Simulation summary

freestanding (111)-oriented nonpolar Pbcn HfO₂ thin film with a thickness of 2 cation layers, indexed on a 4.9 × 5.7 × 5.2 Å cell, bare; r2SCAN+rVV10 (remark: not checked against measurements); surface stress along the cell's 7.15 Å edge (positive if tensile): 1.75 N/m; surface stress perpendicular to the cell's 7.15 Å edge (positive if tensile): 2.05 N/m; magnitude of the shear surface stress along the cell's 7.15 Å edge: 0.62 N/m